At the r2SCAN level, K₄ZnNiSe₄ (space group C2/m) (remark: doubtful: the cell and its end members may not have kept one structure) shows a formation energy referenced to the Immm phases of K₂NiSe₂ and K₂ZnSe₂ of 2.008 meV atom⁻¹.